MoNbSi2 (R-3m); PET-OMat-S (machine-learned potential); bulk modulus: 141 GPa
Al5PAs4 (Cm); MACE-MPA-0 (machine-learned potential); bulk modulus: 87 GPa